When Mg at the In position in hexagonal C3H3InO6 in #173 (chemical potentials set by the host's decomposition products) is calculated with r2SCAN+rVV10 with HSE06 band edges (remark: further charges may be stable), the ΔEf(q = 0) with the Fermi energy at the VBM is 2.22 eV and the ΔEf(q = -1) with the Fermi energy at the VBM is 4.40 eV.

When Al on Mg's site in MgSO4 in Cmcm (in the growth that favours it most) is calculated with r2SCAN with HSE06 band edges (remark: further charges may be stable), the ΔEf(q = +1) with the Fermi energy at the VBM is -2.10 eV, the ΔEf(q = 0) with the Fermi energy at the VBM is 2.71 eV and the ΔEf(q = -1) with the Fermi energy at the VBM is 11.48 eV.

When Zr at the Sc position in orthorhombic Sc2TeSe2 in #71 (in the growth regime where the defect forms most readily) is calculated with r2SCAN+rVV10 with HSE06 band edges, the ΔEf(q = +1) with the Fermi energy at the VBM is -0.62 eV, the ΔEf(q = 0) with the Fermi energy at the VBM is 0.47 eV and the ΔEf(q = -1) with the Fermi energy at the VBM is 2.28 eV.

When Cl at the O position in tetragonal Hf3SiO8 in #121 (8i site, fractional coordinates 0.2, 0.2, 0.42, growth regime where this defect forms most readily) is calculated with r2SCAN with HSE06 band edges (remark: further charges may be stable), the ΔEf(q = +1) with the Fermi energy at the VBM is -2.13 eV and the ΔEf(q = 0) with the Fermi energy at the VBM is 3.38 eV.

We ran r2SCAN+rVV10 with HSE06 band edges on In on Cd's site in Ag2CdSnS4 in Pc (in the growth that favours it most) and found that its ΔEf(q = +1) with the Fermi energy at the VBM is -0.52 eV, its ΔEf(q = 0) with the Fermi energy at the VBM is 1.04 eV and its ΔEf(q = -1) with the Fermi energy at the VBM is 2.99 eV.

When Cl at the F position in monoclinic C8H4F3N in #14 (position 4e, fractional coordinates 0.2, 0.61, 0.25, with the crystal's decomposition phases as atomic reservoirs) is calculated with r2SCAN+rVV10 with HSE06 band edges, the ΔEf(q = 0) with the Fermi energy at the VBM is 0.81 eV.

We ran r2SCAN with HSE06 band edges on interstitial H in CaV2O6 in C2/m (in the growth that favours it most) and found that its ΔEf(q = +1) with the Fermi energy at the VBM is -2.55 eV and its ΔEf(q = 0) with the Fermi energy at the VBM is 0.42 eV.

When O vacancy in GaAl3O6 in R-3 (site 18f at 0.0 0.31 0.13, in the growth that favours it most) is calculated with r2SCAN with HSE06 band edges (remark: further charges may be stable), the ΔEf(q = +2) with the Fermi energy at the VBM is -3.90 eV, the ΔEf(q = +1) with the Fermi energy at the VBM is -0.30 eV and the ΔEf(q = 0) with the Fermi energy at the VBM is 3.75 eV.

When H at an interstitial site in rhombohedral YRbS2 in #166 (in the growth regime where the defect forms most readily) is calculated with r2SCAN+rVV10 with HSE06 band edges, the ΔEf(q = +1) with the Fermi energy at the VBM is 0.05 eV and the ΔEf(q = -1) with the Fermi energy at the VBM is 4.26 eV.

We ran r2SCAN+rVV10 with HSE06 band edges on Li at an interstitial site in hexagonal AcCl3 in #176 (in the growth regime where the defect forms most readily) (remark: further charges may be stable) and found that its ΔEf(q = +1) with the Fermi energy at the VBM is -4.94 eV and its ΔEf(q = 0) with the Fermi energy at the VBM is 0.88 eV.

When C on O's site in LiCuO in I4/mmm (in the growth that favours it most) is calculated with r2SCAN with HSE06 band edges, the ΔEf(q = +2) with the Fermi energy at the VBM is 8.53 eV, the ΔEf(q = +1) with the Fermi energy at the VBM is 7.85 eV, the ΔEf(q = 0) with the Fermi energy at the VBM is 7.55 eV, the ΔEf(q = -1) with the Fermi energy at the VBM is 8.83 eV and the ΔEf(q = -2) with the Fermi energy at the VBM is 11.33 eV.

When interstitial H in CaAl2O4 in P21/m (in the growth that favours it most) is calculated with r2SCAN with HSE06 band edges, the ΔEf(q = +1) with the Fermi energy at the VBM is -1.52 eV, the ΔEf(q = 0) with the Fermi energy at the VBM is 3.12 eV and the ΔEf(q = -1) with the Fermi energy at the VBM is 6.31 eV.

We ran r2SCAN+rVV10 with HSE06 band edges on Cd on the Cs site in monoclinic CdCsAsSe3 in #14 (in the growth regime where the defect forms most readily) and found that its ΔEf(q = +1) with the Fermi energy at the VBM is 0.56 eV, its ΔEf(q = 0) with the Fermi energy at the VBM is 2.15 eV and its ΔEf(q = -1) with the Fermi energy at the VBM is 3.82 eV.

When Li at the Zn position in tetragonal ZnCdMg2S4 in #121 (in the growth regime where the defect forms most readily) is calculated with r2SCAN with HSE06 band edges, the ΔEf(q = +1) with the Fermi energy at the VBM is 0.71 eV, the ΔEf(q = 0) with the Fermi energy at the VBM is 1.21 eV and the ΔEf(q = -1) with the Fermi energy at the VBM is 2.02 eV.

We ran r2SCAN with HSE06 band edges on N at the O position in cubic In7GeIrO8 in #216 (crystallographic site 16e at (0.88, 0.88, 0.88), synthesis conditions most favoring the defect) and found that its ΔEf(q = -1) with the Fermi energy at the VBM is 2.59 eV.

When a P monovacancy in orthorhombic SnZnP14 in #62 (8d site (0.14, 0.05, 0.12), growth conditions most favorable to the defect) is calculated with r2SCAN with HSE06 band edges (remark: further charges may be stable), the ΔEf(q = +1) with the Fermi energy at the VBM is 0.80 eV, the ΔEf(q = 0) with the Fermi energy at the VBM is 2.18 eV and the ΔEf(q = -1) with the Fermi energy at the VBM is 2.82 eV.